Calculations on the band of the O-H stretch of weakly hydrogen-bonded OH bonded to two Al (one mode per cell) at the reacting site before the step O-MoCl4* + H2O → O-MoCl3(OH)* + HCl (earlier: MoCl5 binds at O-H and loses Cl as HCl) on hydroxylated α-Al2O3(0001) with a bridging OH density of 15.3 nm⁻² (lateral cell size 1.4 nm²) with rev-vdW-DF2 yield a mean bond distance of the stretching bonds of 0.974 Å. With DD-PBE0 on HSE06 geometries, we obtain for the Ni_i-Ga_Si complex in diamond cubic Si (charge 0, spin 1/2, about Cs symmetry, nucleus: Ni with 5 Si at 2.31 to 2.36 Å and 1 Ga at 2.37 Å, part of the defect and with the most spin) (remark: transition-metal guests' couplings missed their lab check; the orbital term is left out, and may be large) a b(⁶¹Ni) (A∥ = a_iso + 2b) of 25.0 MHz. Calculations on the V_As-Cu_Ga complex in zinc blende GaAs (F-43m, no. 216) (charge +1, atom: Cu with 3 As at 2.30 Å, part of the defect) with r²SCAN ΔSCF (remark: such values missed their lab check, which had only other elements; one k-point can split like atoms by about 0.3 eV) yield a Cu 2p binding energy minus that of copper substituting for gallium in charge state -2 of 0.88 eV, an initial-state term of ΔEB(Cu 2p) (reference: Cu on the Ga site, defect charge -2) of 0.58 eV and a core-hole screening contribution to the Cu 2p binding-energy shift with respect to substitutional Cu_Ga with charge -2 of 0.30 eV. With PBEsol on rescaled r²SCAN geometries, we obtain for a single Br atom inserted into amorphous TaN (in one cell, at the most stable site, with nearby atoms Ta 2.63, Ta 2.70, Ta 2.70, N 2.72, N 2.76, N 2.95, N 2.99, Ta 3.12 Å away, without zero-point energy) (remark: not checked against measurements; a site's energy may be too low, if the glass itself settled; a most stable site has a host atom moved to another place, and a lower one may have been missed; a learned potential made the glass) a solution energy per atom at the energetically most favourable site, relative to Br2(g) of -0.70 eV. With r²SCAN+rVV10, we obtain for β-Si3N4(10-10) (4.5 NH2/nm², 4.5 NH/nm²) after uptake of 1.5 HCl/nm² (lateral cell area of 1.32 nm²) a mean net atomic charge (Bader) before modification, surface N that gains 1 added H neighbours of -1.57 e and a mean net atomic charge (Bader) after modification, surface N with 1 added H neighbours of -1.49 e. With hybrid DFT (HSE06), we obtain for the V_Ga-Ca_Ga complex in monoclinic Ga2O3 (on Ga bonded to 4 O at 1.84 Å on average and Ga bonded to 4 O at 1.84 Å on average, magnetization 3 μB per cell at charge +3 and 4 μB per cell at charge +2) (remark: it has rearranged away from the named sites; the same atoms are lower as another defect; the spin is unsure; one charge is never the lowest (negative U); one vibration describes it poorly; such values missed their lab check) an effective phonon energy ħΩ in charge state +3, along the +3/+2 configuration coordinate of 91 meV and an effective phonon energy ħΩ in charge state +2, along the +3/+2 configuration coordinate of 28 meV. Calculations on interstitial hydrogen in amorphous indium zinc oxide (In:Zn = 2:1) (structure 6, 168 atoms per cell) with HSE06 + transition-state theory with r²SCAN prefactors (remark: a learned potential made the glass; the activation energy is too high, to judge by measurements; corrected for the glass's own relaxation) yield a log10 of the defect diffusion coefficient in cm²/s for charge state +1 at 100 °C of -14.2, a log10 of the defect diffusion coefficient in cm²/s for charge state +1 at 200 °C of -11.7, a log10 of the defect diffusion coefficient in cm²/s for charge state +1 at 300 °C of -10.0 and a log10 of the defect diffusion coefficient in cm²/s for charge state +1 at 400 °C of -8.8. Calculations on anatase-phase TiO2 in which 1 In and 1 Sb replace Ti atoms in a cell of 16 formula units (most stable of the configurations tested, unstressed, P1 space group) with HSE06 on r²SCAN+rVV10 geometries (remark: not checked against measurements) yield a theoretical band gap Eg of 3.77 eV.